DFT results

Formula; Symmetry; Case; measured; Functional; Remark; Result
ordered Mg0.5Cd0.5Se; Pc; -; -; r²SCAN+D4; -; "mean electronic relative permittivity 5.588; long-wavelength refractive index (mean over directions) 2.364"
AlIn2PAs2; Cm; -; -; r²SCAN; doubtful; "mean electronic relative permittivity 9.900; long-wavelength refractive index (mean over directions) 3.146"
ordered Rb0.5K0.5Sr0.5Ca0.5Sb; Pmm2; -; -; GGA-PBEsol; -; "mean electronic relative permittivity 6.261; long-wavelength refractive index (mean over directions) 2.502"
BAsO4; F-43m; lattice parameters set to BNbO4 values; unstrained BAsO4 (tetragonal, I-4): refractive index = 1.68 (at 589 nm); GGA-PBEsol; -; "mean electronic relative permittivity 3.095; long-wavelength refractive index (mean over directions) 1.759; birefringence (extraordinary less ordinary index) 0.000"